Simulation summary

film of cubic Si(111) on orthorhombic Ca3VN3(010) | r²SCAN+rVV10 with HSE06 band edges | valence offset (film less substrate): 0.665 eV | conduction offset (film less substrate): -0.127 eV
R-3m Sb2Te3(0001) on F-43m CdSe(111)A | r²SCAN+rVV10 with HSE06 band edges | valence offset (film less substrate): 0.313 eV | conduction offset (film less substrate): -0.865 eV
P-62m CaAgP(10-10) on F-43m GaAs(111)B | r²SCAN+rVV10 with HSE06 band edges | valence offset (film less substrate): 0.390 eV | conduction offset (film less substrate): -0.774 eV
film of rhombohedral MgAl2Se4(0001) on hexagonal MoSe2(0001) | r²SCAN+rVV10 with HSE06 band edges | valence offset (film less substrate): -0.0321 eV | conduction offset (film less substrate): 0.525 eV
film of hexagonal SrCuAs(10-10) on hexagonal MoTe2(0001) | r²SCAN+rVV10 with HSE06 band edges | valence offset (film less substrate): 1.10 eV | conduction offset (film less substrate): 0.417 eV
Pm-3m KMgF3(110) on R-3m Sr2NBr(10-14) | r²SCAN+rVV10 with HSE06 band edges | valence offset (film less substrate): -6.68 eV | conduction offset (film less substrate): 0.236 eV
I4/mmm Ca4P2O(101) on R-3m Bi2Te3(0001) | r²SCAN+rVV10 with HSE06 band edges | valence offset (film less substrate): 0.747 eV | conduction offset (film less substrate): 2.52 eV
film of cubic InAs(111)A on rhombohedral MgTiO3(0001), coincidence cell 2 | r²SCAN+rVV10 with HSE06 band edges | valence offset (film less substrate): 3.81 eV | conduction offset (film less substrate): -1.16 eV
film of SnSe(100) (Pnma) on cubic GaAs(111)B | r²SCAN+rVV10 with HSE06 band edges | valence offset (film less substrate): -0.376 eV | conduction offset (film less substrate): -0.699 eV
Ia-3 In2O3(100) on R-3m BaNiF6(10-10) | r²SCAN+rVV10 with HSE06 band edges | valence offset (film less substrate): 2.51 eV | conduction offset (film less substrate): 1.13 eV
P4/nmm BaHI(001) on Fd-3m Ge(111) | r²SCAN+rVV10 with HSE06 band edges | valence offset (film less substrate): -1.99 eV | conduction offset (film less substrate): 0.831 eV
film of cubic SrF2(110) on triclinic HfZrO4(101) [baddeleyite (-101)] | r²SCAN+rVV10 with HSE06 band edges | valence offset (film less substrate): -3.12 eV | conduction offset (film less substrate): 0.585 eV
P-31m Li2ZrF6(10-10) on P42/mnm SnO2(100) | r²SCAN+rVV10 with HSE06 band edges | valence offset (film less substrate): -2.46 eV | conduction offset (film less substrate): 3.67 eV
film of cubic BeSe(110) on scheelite CaWO4(001), coincidence cell 2 | r²SCAN+rVV10 with HSE06 band edges | valence offset (film less substrate): 3.66 eV | conduction offset (film less substrate): 1.41 eV
I-42m Ag2BaGeS4(001) on F-43m SiC(100) | r²SCAN+rVV10 with HSE06 band edges | valence offset (film less substrate): 0.957 eV | conduction offset (film less substrate): 0.359 eV
film of orthorhombic KAs(001) on cubic Tl2PtCl6(110) | r²SCAN+rVV10 with HSE06 band edges | valence offset (film less substrate): 2.19 eV | conduction offset (film less substrate): 0.978 eV
film of hexagonal GaS(0001) on trigonal SrMg2N2(0001) | r²SCAN+rVV10 with HSE06 band edges | valence offset (film less substrate): -1.58 eV | conduction offset (film less substrate): -2.25 eV
C2/c Y2SiO5(20-1) on P212121 Ag2SiO3(011) | r²SCAN+rVV10 with HSE06 band edges | valence offset (film less substrate): -1.19 eV | conduction offset (film less substrate): 3.35 eV
film of monoclinic Nb2O5(001) on orthorhombic AlGaN2(010) [wurtzite (10-10)], coincidence cell 2 | r²SCAN+rVV10 with HSE06 band edges | valence offset (film less substrate): -1.31 eV | conduction offset (film less substrate): -1.59 eV
film of hexagonal MoTe2(0001) on monoclinic V2O5(001) | r²SCAN+rVV10 with HSE06 band edges | valence offset (film less substrate): 2.15 eV | conduction offset (film less substrate): 0.525 eV
film of cubic BaF2(110) on c-BN(110) | r²SCAN+rVV10 with HSE06 band edges | valence offset (film less substrate): -2.87 eV | conduction offset (film less substrate): 0.169 eV
film of tetragonal Ga2AsP(001) [zincblende (100)] on orthorhombic SrBi2Ta2O9(100) | r²SCAN+rVV10 with HSE06 band edges | valence offset (film less substrate): 2.32 eV | conduction offset (film less substrate): 0.349 eV
film of tetragonal Th2N2Te(102) on rhombohedral GeSb2Te4(0001) | r²SCAN+rVV10 with HSE06 band edges | valence offset (film less substrate): 0.352 eV | conduction offset (film less substrate): 2.17 eV
film of orthorhombic SiSe2(010) on orthorhombic Sr3P4(100), coincidence cell 3 | r²SCAN+rVV10 with HSE06 band edges | valence offset (film less substrate): -0.873 eV | conduction offset (film less substrate): 0.283 eV
film of cubic SrF2(110) on SiO2(100) (P4_12_12), coincidence cell 2 | r²SCAN+rVV10 with HSE06 band edges | valence offset (film less substrate): -0.706 eV | conduction offset (film less substrate): 0.809 eV
film of rhombohedral Bi2Te2S(0001) on monoclinic BiVO4(010) | r²SCAN+rVV10 with HSE06 band edges | valence offset (film less substrate): 2.25 eV | conduction offset (film less substrate): -0.660 eV
R-3m RbLuSe2(10-14) on P42/mnm TiO2(100) | r²SCAN+rVV10 with HSE06 band edges | valence offset (film less substrate): 2.67 eV | conduction offset (film less substrate): 1.95 eV
film of tetragonal AgInS2(110) on cubic NaF(100) | r²SCAN+rVV10 with HSE06 band edges | valence offset (film less substrate): 3.01 eV | conduction offset (film less substrate): -4.38 eV
film of L-Mg2NF(001) on cuprite Cu2O(110) | r²SCAN+rVV10 with HSE06 band edges | valence offset (film less substrate): -0.739 eV | conduction offset (film less substrate): 0.982 eV
P-4m2 CdZnTe2(001) [zincblende (100)] on Pm-3m BaSnO3(100) | r²SCAN+rVV10 with HSE06 band edges | valence offset (film less substrate): 2.50 eV | conduction offset (film less substrate): 1.44 eV
F-43m SiC(110) on R-3c Cr2O3(01-12) | r²SCAN+rVV10 with HSE06 band edges | valence offset (film less substrate): 1.79 eV | conduction offset (film less substrate): -0.534 eV
film of tetragonal AgAlS2(101) on hexagonal WSe2(0001) | r²SCAN+rVV10 with HSE06 band edges | valence offset (film less substrate): -1.13 eV | conduction offset (film less substrate): 0.647 eV